{"formula": "HfSnO4", "sg": "R-3m, no. 166", "xc": "DFT (PBE)", "mass per unit volume [g/cm³]": 8.964, "average nearest-neighbor distance ⟨d_NN⟩ [Å]": 2.196, "lattice parameter a [Å]": 3.560, "c-axis length [Å]": 18.29, "average of the 8 shortest interatomic distances from the Sn site [Å]": 2.218}
{"formula": "hcp In", "sg": "P63/mmc", "xc": "DFT (PBEsol)", "mass per unit volume [g/cm³]": 7.403, "average nearest-neighbor distance ⟨d_NN⟩ [Å]": 3.272, "lattice parameter a [Å]": 3.359, "c-axis length [Å]": 5.270, "average of the 12 shortest interatomic distances from the In site [Å]": 3.316, "experiment": "In (distorted cubic close-packed, I4/mmm): density 7.29 g/cm³ (298 K)"}